Calculated properties

According to r²SCAN, Ti<sub>3</sub>Ge<sub>3</sub>Sb<sub>2</sub>S in Cmme has an enthalpy of formation of -0.56 eV per atom.

According to r²SCAN, intermetallic La<sub>2</sub>Ru<sub>2</sub>Al<sub>3</sub> in I2<sub>1</sub>3 has an enthalpy of formation of -0.22 eV per atom.

According to r2SCAN+rVV10, Cs<sub>2</sub>SnCl<sub>4</sub> (cesium tin chloride) in Fmm2 has an enthalpy of formation of -1.87 eV per atom.

According to r2SCAN+rVV10, 1T-tantalum disulfide has an enthalpy of formation of -1.19 eV per atom. Experiment gives TaS2 (phase not stated) a formation enthalpy of -84.6 kcal/mol (298 K).

According to PBE0, rubidium hydroxide in Pnma has an enthalpy of formation of -1.30 eV per atom. When RbOH (P21/m) is measured, the formation enthalpy is -418.2 kJ/mol (298.15 K).

At the r²SCAN level, intermetallic Ra<sub>2</sub>Pd<sub>2</sub>AgTl in Cm shows an enthalpy of formation of -0.40 eV per atom.

At the r²SCAN level, SrBi<sub>2</sub>O<sub>6</sub> (strontium bismuth oxide) in P-31m shows an enthalpy of formation of -1.49 eV per atom.

At the r2SCAN+rVV10 level, KAgCa<sub>2</sub>Cl<sub>6</sub> (potassium silver calcium chloride) in Pmmn shows an enthalpy of formation of -2.27 eV per atom.